With HSE, we obtain for MgAuSb (space group P63/mmc) a computed band gap of 0.0 eV.